At the DFT-HSE06 level, C14H16MnN2O6 (P21/c) shows a calculated layer band gap of 3.40 eV.

According to DFT-HSE06, Mg2Al2Se5 (P-3m1, trigonal) has a calculated layer band gap of 2.28 eV.

According to r2SCAN+rVV10, P2O5 (Pnma) has a calculated layer band gap of 6.32 eV.

At the DFT-HSE06 level, Cr2Se2IBr (Pmm2, orthorhombic) shows a calculated layer band gap of 1.09 eV.

At the DFT-HSE06 level, KNbOBr4 (C2) shows a calculated layer band gap of 2.75 eV.

According to DFT-HSE06, La2SnBr8 (C2/m, monoclinic) has a calculated layer band gap of 3.43 eV.

At the r2SCAN+rVV10 level, GaRhSe3 (P21/m) shows a calculated layer band gap of 1.06 eV and a calculated layer least direct gap of 1.10 eV.

According to r2SCAN+rVV10, LaAsOSe2 (P4/nmm, tetragonal) has a calculated layer band gap of 0.26 eV.

According to DFT-HSE06, NbV3O10 (P-4m2, tetragonal) has a calculated layer band gap of 2.94 eV.

According to DFT-HSE06, Ac(NO3)(OH)2 (P21) has a calculated layer band gap of 5.84 eV.

At the r2SCAN+rVV10 level, PtGeTe4 (C2/m, monoclinic) shows a calculated layer band gap of 0.00 eV.

At the r2SCAN+rVV10 level, Na2(NH3)2B12H12 (P-3m1, trigonal) shows a calculated layer band gap of 5.25 eV and a calculated layer least direct gap of 5.26 eV.

According to DFT-HSE06, V2O3(OH)2 (C2/m, monoclinic) has a calculated layer band gap of 2.34 eV.

According to DFT-HSE06, GaGeSe (R-3m, rhombohedral) has a calculated layer band gap of 1.36 eV.

According to DFT-HSE06, InAlSe3 (Cmc2_1, orthorhombic) has a calculated layer band gap of 2.28 eV.

According to DFT-HSE06, Ir2S2BrCl (Pmm2, orthorhombic) has a calculated layer band gap of 1.35 eV.

According to DFT-HSE06, AsP3 (Cm, monoclinic) has a calculated layer band gap of 1.51 eV.

At the DFT-HSE06 level, C10H18N2O6Zn2 (P2_1/c, monoclinic) shows a calculated layer band gap of 5.20 eV.

At the DFT-HSE06 level, cadmium dichloride (CdCl2) (R-3m, rhombohedral) shows a calculated layer band gap of 5.45 eV.

According to DFT-HSE06, MnNb2S6 (C2/m, monoclinic) has a calculated layer band gap of 0.19 eV.

At the DFT-HSE06 level, InSe3 (P1, triclinic) shows a calculated layer band gap of 1.86 eV.

According to DFT-HSE06, FrHCl6 (C2/m, monoclinic) has a calculated layer band gap of 4.47 eV.

At the DFT-HSE06 level, SrSb2O4 (C2/m, monoclinic) shows a calculated layer band gap of 4.33 eV.

According to DFT-HSE06, AgIrCl6 (C2) has a calculated layer band gap of 0.71 eV.

At the DFT-HSE06 level, NbTcS4 (Pm, monoclinic) shows a calculated layer band gap of 1.43 eV.

According to DFT-HSE06, C4H6N2O7SSr (P-1) has a calculated layer band gap of 4.43 eV.

At the DFT-HSE06 level, RhVSe4 (Cm, monoclinic) shows a calculated layer band gap of 0.81 eV.

At the r2SCAN+rVV10 level, Nb3SIBr6 (P3m1, trigonal) shows a calculated layer band gap of 1.00 eV.

According to DFT-HSE06, LiTlO (Pmmn) has a calculated layer band gap of 1.07 eV.

According to DFT-HSE06, arsenious oxide (As2O3) (P4_2/n, tetragonal) has a calculated layer band gap of 5.21 eV.

At the DFT-HSE06 level, Er(NO3)3 (P2_1/c, monoclinic) (remark: 4f levels left out) shows a calculated layer band gap of 5.37 eV.

At the DFT-HSE06 level, C7H4BClF3KO (P2_1/c, monoclinic) shows a calculated layer band gap of 4.22 eV.